alpha-tin monoxide (space group P4/nmm, No. 129); SevenNet-0 (machine-learned potential) (remark: doubtful: it includes the strain energy of another functional's geometry); ΔE_f -1.3 eV per atom [measured: formation enthalpy = -285.8 kJ/mol (298 K)]
GeSb2S2Te2 (space group R3m, No. 160), neutral Sb vacancy defect (Vac(Sb)) (site 1 of 2), 28-atom cell; HSE06; computed largest E_g near the Fermi energy 0.832 eV; computed energy gap between occupied and unoccupied states 0.000 eV
Cd3Hg2SeTe4 (space group I-4m2); PBEsol; computed VBM–CBM gap 0.0 eV
SnGeSTe (space group R3m, No. 160), neutral Ge antisite on the Sn site (Ge(Sn)), 28-atom cell, from the pure elements; r²SCAN+rVV10; formation enthalpy 0.5 eV
SiGe3O8 (space group C2); r2SCAN; density 3.562 g/cc; avg. NN distance r_NN 1.691 Å; length of lattice vector a 7.050 Å; lattice parameter b 7.043 Å; cell length c 7.022 Å; angle β between the conventional lattice vectors a and c 90.03 deg
molybdenum(001) surface, 11.0 Å film; PBE; density of electronic states g(E) within roughly 0.2 eV on either side of the Fermi level 0.964 states/eV per atom
silicon carbide (space group P3m1, No. 156), substitutional P on the Si site (P(Si)) (site 3 of 5), 1 in 20; PET-OMAD-S (machine-learned potential); energy of substitution 0.7 eV
Li3Au(110) surface (space group Fm-3m, No. 225), 11.0 Å film; PBE; work function Φ 3.3 eV
W2GeSi3 (space group Cmmm, No. 65); PET-OMAD-S (machine-learned potential); volume 14 Å³/atom
hexagonal-diamond germanium(10-11) surface (space group P63/mmc, No. 194), 7.7 Å film, hydrogen-capped; LDA; computed direct band gap 0.877 eV
TiSiC2 (space group P63mc, No. 186); PBEsol (remark: doubtful); average high-frequency dielectric constant 15.02
NaLaTe2(10-10) surface (space group R-3m, No. 166), 4.0 Å film; PBEsol; electron affinity (EA) 3.9 eV
Mo4SSe4Te3 (space group P3m1), neutral Se-on-S antisite, 48-atom cell, from the pure elements; LDA (remark: doubtful: it includes the strain energy of another functional's geometry); formation enthalpy 0.4 eV
AgInTe2 (space group I-42d), (110) surface, 9.0 Å film; PBE; ionization potential 5.0 eV
Al3Ga3PN5 (space group P1); r2SCAN (remark: doubtful: it includes the strain energy of another functional's geometry); ΔH_mix relative to Ga6PN5 (Cm) and Al6PN5 (Cm) 3.726 meV per atom
corundum-type indium sulfide(10-11) surface, 11.0 Å film; HSE06@PBE; computed direct band gap 1.718 eV [measured: bulk In2S3 (β, I41/amd): smallest direct gap = 2.03 eV (300 K, optical)]
Y2Ni2Ge(100) surface (space group Immm, No. 71), 4.1 Å film; r2SCAN; avg. NN distance r_NN 2.481 Å; vertical distance between the film's topmost and bottommost nuclei 2.585 Å; shortest interatomic distance 2.267 Å
TaNb2P3 (space group Cm, No. 8), neutral Ta vacancy defect (Vac(Ta)) (site 1 of 2), 36-atom cell, from the pure elements; WC (remark: doubtful: it includes the strain energy of another functional's geometry); formation enthalpy 4.3 eV
SnSi2(11-20) surface (space group P-3m1, No. 164), 4.1 Å film, hydrogen-capped; r2SCAN; ionization potential 5.2 eV
YP (space group Fm-3m), (001) surface, 11.2 Å film; PBEsol; avg. NN distance r_NN 2.764 Å; vertical distance between the film's topmost and bottommost nuclei 8.501 Å; shortest interatomic distance 2.727 Å
Mg2Zn3O5 (space group Imm2, No. 44); SevenNet-l3i5 (machine-learned potential); modulus of rigidity (Hill average) 40.85 GPa; Young's modulus (Voigt–Reuss–Hill average) 110.4 GPa; ν (Hill average) 0.351
SnSSe (space group P3m1), sheet, 2 layers; PBE+D3(BJ); avg. NN distance r_NN 2.642 Å; geometric thickness (center to center of the outermost atoms) 9.086 Å; avg. interlayer spacing 6.057 Å
Bi2PCl2I (space group Pmn21, No. 31); PBE+D3(BJ); length of lattice vector a 4.151 Å; lattice parameter b 10.83 Å; cell length c 8.208 Å; density 5.822 g/cc; avg. NN distance r_NN 2.748 Å; avg. interlayer spacing 10.83 Å
ZrCd2(110) surface (space group I4/mmm, No. 139), 11.0 Å film; PBEsol; work function Φ 4.0 eV